Simulation summary

| crystal | symmetry | functional | magnetization [T] | spin polarization at the Fermi level [%] |
|---|---|---|---|---|
| Ba2EuIrO6 | C2/m | DFT-r2SCAN | 0.31 | 100 |